Formula  Case  Functional  Zr-O bond distance (bond to the leaving group) [Å]  Imaginary-mode frequency νi (magnitude) [cm-1]
ZrO2 model cluster Zr(OH)3-OZr(OH)3 at the second transition state of its zirconium–oxygen bond scission by HF in aqueous medium  no further explicit waters, etchant at 1 mol/L, a path on which the metal first binds the new group; at this point: H transfer  B3LYP-D4/C-PCM  2.170  1230